First-principles data

PET-OMAD-S (machine-learned potential) run on BeCd₄S₅ (space group I-4m2) finished: compression modulus = 65 GPa
WC run on TaPd (space group P4/mmm) finished: compression modulus = 236 GPa
MACE-MPA-0 (machine-learned potential) run on Rh₂Zn₄GeSi (space group P-6m2) finished: compression modulus = 130 GPa
PET-MAD-S 1.6 (machine-learned potential) run on MgLaY (space group Cmcm) finished: compression modulus = 33 GPa